First-principles data

An In atom (neighbours O at 2.06, 2.07, 2.09 and 2.36 Å; H at 1.78 Å; nearest metal Zn at 2.97 Å; 1.78 Å from the defect) at an O vacancy holding two H (charge 0; as two H on metals; the missing O was bonded to 2 In and 2 Zn; nearest metals In at 1.9 Å, In at 2.2 Å, Zn at 2.3 Å, Zn at 2.3 Å and Ga at 3.4 Å) in amorphous InGaZnO$_{4}$ with a low mass density of 5.24 g cm⁻³ was studied in r2SCAN (remark: such values missed their lab check, which had only other elements; a learned potential made the glass), where its quadrupole coupling C_Q of ¹¹⁵In equals -244 MHz and its field-gradient asymmetry η equals 0.33.